Computed values

Formula & Symmetry & Case & Functional & Remark & Result \\
\hline
AuCoSi2 & Pmn2_1 & neutral Si monovacancy (site 2 of 2), 32-atom cell & GGA-PBEsol & - & electronic DOS in a window of about ±0.4 eV centered on the Fermi energy 0.354 states/eV per atom \\
pyrite-type NiS2 & Pa-3 & Se substituting for S, 12.5% Se & GGA-PBE & - & electronic DOS in a window of about ±0.4 eV centered on the Fermi energy 0.716 states/eV per atom \\
PbIn8La3 & Pmmm & - & GGA-PBE & doubtful & electronic DOS in a window of about ±0.4 eV centered on the Fermi energy 0.445 states/eV per atom \\
Hf3Zr2C2N3 & R3m & Ta substituting for Zr (next to 6 N), 16.7% Ta & GGA-PBE & - & electronic DOS in a window of about ±0.4 eV centered on the Fermi energy 0.236 states/eV per atom \\
GaAl & C2/m & neutral Ga vacancy, 36-atom cell & GGA-PBE & - & electronic DOS in a window of about ±0.4 eV centered on the Fermi energy 0.397 states/eV per atom \\
Si2CGe & Pmm2 & - & rev-vdW-DF2 & - & electronic DOS in a window of about ±0.4 eV centered on the Fermi energy 0.178 states/eV per atom \\
Hf2Ti2CN3 & R-3m & - & GGA-PBEsol & - & electronic DOS in a window of about ±0.4 eV centered on the Fermi energy 0.293 states/eV per atom \\
fluorite-type CoSi2 & - & Fe on the Co site, 1 in 8 & GGA-PBEsol & - & electronic DOS in a window of about ±0.4 eV centered on the Fermi energy 0.408 states/eV per atom \\
Sn2GeSi & P3m1 & Sb on the Si site (next to 4 Sn), 1 in 8 & LAK & - & electronic DOS in a window of about ±0.4 eV centered on the Fermi energy 0.170 states/eV per atom \\
ZrTa2Nb3N6 & Cm & neutral N vacancy (next to 3 Nb and 3 Ta), 36-atom cell & AM05 & - & electronic DOS in a window of about ±0.4 eV centered on the Fermi energy 0.315 states/eV per atom \\
TiZrN2 & R-3m & Pb on the Zr site, 14.3% Pb & PW91 & - & electronic DOS in a window of about ±0.4 eV centered on the Fermi energy 0.352 states/eV per atom \\
Nb2TaN3 & P-6m2 & neutral Nb monovacancy, 24-atom cell & optB88-vdW & - & electronic DOS in a window of about ±0.4 eV centered on the Fermi energy 0.311 states/eV per atom \\
Se & Pbam & substitutional I, 3.12% I & GGA-PBEsol & doubtful & electronic DOS in a window of about ±0.4 eV centered on the Fermi energy 0.434 states/eV per atom \\
CSi3 & R-3 & - & GGA-PBE & doubtful & electronic DOS in a window of about ±0.4 eV centered on the Fermi energy 0.149 states/eV per atom \\
NbTaSi2 & Pmm2 & Pb substituting for Ta, 1 in 8 & GGA-PBEsol & - & electronic DOS in a window of about ±0.4 eV centered on the Fermi energy 0.458 states/eV per atom \\
TaWSe4 & P-6m2 & neutral Se monovacancy (next to 3 W), 24-atom cell & LDA & doubtful & electronic DOS in a window of about ±0.4 eV centered on the Fermi energy 0.446 states/eV per atom \\
Sn3Si2Ge3 & Cm & - & GGA-PBE & - & electronic DOS in a window of about ±0.4 eV centered on the Fermi energy 0.180 states/eV per atom; ΔE_mix vs. Cm Sn3Ge5 and Cm Sn3Si5 -1.673 meV/atom \\
PtSnSSe3 & P3m1 & Sb on the Se site (site 1 of 3), 1 in 12 & r2SCAN+D3(BJ)-ATM & - & electronic DOS in a window of about ±0.4 eV centered on the Fermi energy 0.237 states/eV per atom \\
Ag5Sr & P6/mmm & - & GGA-PBE & - & electronic DOS in a window of about ±0.4 eV centered on the Fermi energy 0.397 states/eV per atom \\
MoNb2N3 & Cmcm & - & r²SCAN & - & electronic DOS in a window of about ±0.4 eV centered on the Fermi energy 0.326 states/eV per atom \\
Rh3CuPd2 & P-62m & - & LDA & - & electronic DOS in a window of about ±0.4 eV centered on the Fermi energy 1.720 states/eV per atom; degree of spin polarisation around EF -4.54 %; maximum local spin moment 0.263 Bohr magnetons \\
NbSi2 & P3112 & V substituting for Nb, 1 in 9 & GGA-PBE & - & electronic DOS in a window of about ±0.4 eV centered on the Fermi energy 0.344 states/eV per atom \\
PtBaP & P2_13 & - & SCAN & - & electronic DOS in a window of about ±0.4 eV centered on the Fermi energy 0.387 states/eV per atom \\
TaSSe & P6_3mc & - & LDA & doubtful & electronic DOS in a window of about ±0.4 eV centered on the Fermi energy 0.635 states/eV per atom \\